- Lu2WMo [P4mm], -3% biaxial strain in the (100) plane: PBEsol+DMFT calculated bandgap 0.00 eV